[GGA-PBEsol] NdPd2Si2 (space group I4/mmm), +2.4% biaxial strain in the (001) plane (remark: doubtful: the run may have ended in a false, metastable or unconverged electronic or spin state): net moment = 0.68 μB per atom
[GGA-PBE] TiCoP (titanium cobalt phosphide) (space group Pnma): calculated gap between filled and empty bands at the mesh's k-points, which can be wider than the band gap (0 if under 0.1 eV) = 0.00 eV